Calculated properties

Compound; Symmetry; System; Method; Remark; Surface energy [J/m2]
hcp Y; P63/mmc; (11-20) surface, 5.4 Å film; DFT-LDA; doubtful: it includes the strain energy of another functional's geometry; 1.2
Al2 Ru1; I4/mmm; (1 0 0) facet, 15.6 Å slab; r²SCAN; -; 2.7
O4 Si1 Sn1; Pmn21; (1 0 0) facet, 8.9 Å slab; MACE-MPA-0 (machine-learned potential); -; 1.1
nisbite (NiSb2); -; (0 1 0) facet, 12.5 Å slab; PET-OMat-S (machine-learned potential); -; 0.7
Mo1 N2 Zr1; P-6m2; (11-20) facet, 5.9 Å slab; GGA-PBEsol; -; 2.4
trigonal Te; -; (0001) facet, 4.0 Å slab; GGA-PBEsol; -; 0.6
Ag1 Ti1; P4/nmm; (1 1 0) facet, 4.0 Å slab; r²SCAN; doubtful: it includes the strain energy of another functional's geometry; 1.7
Ge1 Ti1; P63/mmc; (0001) facet, 7.6 Å slab; PET-OMat-S (machine-learned potential); -; 1.1
Au1 Ge2 Sb1 Te5; P3m1; (11-20) facet, 8.6 Å slab; r²SCAN; doubtful: it includes the strain energy of another functional's geometry; 0.2
Nb1 S2; P42/mnm; (0 0 1) facet, 9.9 Å slab; GGA-PBE; doubtful: it includes the strain energy of another functional's geometry; 0.7
theta-Al2Cu; -; (1 0 1) facet, 3.8 Å slab; DFT-LDA; doubtful: it includes the strain energy of another functional's geometry; 1.4
N2 Nb1 Ta1; Cmc21; (1 1 0) facet, 8.2 Å slab; vdW-DF-cx; doubtful: it includes the strain energy of another functional's geometry; 3.5